Computed values

Si–O bond cleavage in Si(OSiH3)F2-OSiH3 (a cluster model of SiO2) by H3PO4 together with H3O⁺ in aqueous solution, explicit solvation by 3 extra waters, 1 molar etchant in preassociated form, associative channel | LC-ωPBE-D3(BJ)/SMD//B3LYP-D4 (remark: this method missed its lab check) | G_rel of the reactant complex (RC) at 25 °C, with the infinitely separated reactants set to zero 32.0 kJ mol⁻¹ | ΔG_TS1 relative to the sum of the isolated reactants (Si–O bond making, T = 25 °C) 62.7 kJ mol⁻¹ | Gibbs free energy change from the separated reactants to the second intermediate, an adduct, at 25 °C 50.8 kJ mol⁻¹ | free energy of adduct intermediate IM3 with respect to the isolated reactants at 25 °C 62.7 kJ mol⁻¹ | ΔG(TS3, Si–O cleavage) vs. separated reactants at 25 °C 70.7 kJ mol⁻¹
wurtzite GaN (P63mc), Ca on Ga's site next to Mg on Ga's site, charge 0, spin 1, about C1 symmetry, nucleus: Ga with 4 N at 1.92 to 1.96 Å, 4.02 Å from the atom with the most spin | r2SCAN on HSE06 geometries | C_Q(⁶⁹Ga) 15.8 MHz | net spin within the atom's Voronoi cell -0.007 electrons